clean Si(001)-2×1, band of the scissor of AsH2 bonded to Ge (one mode per cell) at the reacting site after the step AsH3(g) → AsH2* + H* (at neighbouring atoms of two dimers in one row (bare Ge and bare Ge)), 2.4 nm² cell by GGA-PBEsol (remark: the product may have lower forms) -> harmonic wavenumber 929 cm-1
low-cristobalite SiO$_{2}$(101) (single-silanol coverage: 4.9 nm⁻²), band of the skeletal bend at CH bonded to two C and Ru (mixed with the bend of CH bonded to two C and Ru; skeletal bend at Ru bonded to five C and two O; the higher in wavenumber of 2 such; one mode per cell) at the reacting site after the step O-H* + RuCp2 → O-Ru(C5H5)* + CpH, A$_{cell}$ = 1.6 nm² by r2SCAN+rVV10 (remark: such values missed their lab check in r2SCAN+rVV10; the product may have lower forms) -> harmonic wavenumber 824 cm-1
β-Si3N4(0001) with 6.0 NH2 and 6.0 NH per nm², band of the rock of CH3 bonded to Si (the highest in wavenumber of 3 such; 2 modes per cell) at the reacting site after the step N-H* + SiMe2(NMe2)2 → N-SiMe2(NMe2)* + HNMe2, 1.5 nm² cell by GGA-PBEsol (remark: such values missed their lab check in r2SCAN+rVV10; the product may have lower forms) -> harmonic wavenumber (intensity-weighted mean) 816 cm-1